{"formula": "Ti₂BiSrO₆", "sg": "#225", "xc": "DFT (r2SCAN)", "remark": "the magnetic order is undecided", "highest magnetic moment on any atom [Bohr magnetons]": 0.10, "J_s [T]": 0.03, "abs((N_↑ − N_↓)/(N_↑ + N_↓)) at E_F [%]": 8, "ferromagnetic stabilization energy relative to the lowest competing magnetic order [meV per magnetic atom]": 0.0}